Simulation summary

Calculations on La2Na2SbCl5 (space group I4/mmm) (2 GPa) with r2SCAN+D3(BJ) yield a computed electronic band gap of 0.00 eV.
With rev-vdW-DF2, we obtain for HSbSe2 (space group C2/m) an imaginary part of the refractive index at 193 nm of 1.425.